{"compound": "CsGeI2Br", "space_group": "Pmmm", "system": "(001) plane strained biaxially by +2%", "method": "PBEsol", "distance from Cs to its farthest first-shell neighbor [Å]": 4.810, "perpendicular strain ε_⊥ along the (001) normal [%]": -1.200}
{"compound": "ordered CsSnBr1.5I1.5", "space_group": "Cmmm", "system": "-0.5% uniaxial strain parallel to [100]", "method": "PBEsol", "distance from Cs to its farthest first-shell neighbor [Å]": 4.904, "⟨ε_⊥⟩ [%]": 0.060}
{"compound": "cesium copper iodide (CsCu2I3)", "space_group": "Cmcm", "system": "(010) plane strained biaxially by +0.75%", "method": "r2SCAN", "distance from Cs to its farthest first-shell neighbor [Å]": 4.118}
{"compound": "Cs2HgCl4 (cesium tetrachloromercurate)", "space_group": "P2_1", "system": "(010) plane strained biaxially by +0.8%", "method": "PBEsol", "distance from Cs to its farthest first-shell neighbor [Å]": 4.334, "perpendicular strain ε_⊥ along the (010) normal [%]": -0.507}
{"compound": "cesium palladium fluoride (CsPd2F5)", "space_group": "Imma", "method": "PBE", "distance from Cs to its farthest first-shell neighbor [Å]": 3.340}
{"compound": "Cs4PbSnSe6", "space_group": "Cm", "system": "+1% biaxial strain in the (001) plane", "method": "PBE", "distance from Cs to its farthest first-shell neighbor [Å]": 4.531, "perpendicular strain ε_⊥ along the (001) normal [%]": -0.665}
{"compound": "CsO (cesium peroxide)", "space_group": "Immm", "system": "(100) plane strained biaxially by +2%", "method": "PBEsol", "distance from Cs to its farthest first-shell neighbor [Å]": 3.159, "perpendicular strain ε_⊥ along the (100) normal [%]": -1.600}
{"compound": "ordered CsGeCl1.5Br1.5", "space_group": "Cm", "system": "(001) plane strained biaxially by +1.2%", "method": "LDA", "distance from Cs to its farthest first-shell neighbor [Å]": 3.850, "perpendicular strain ε_⊥ along the (001) normal [%]": -0.271}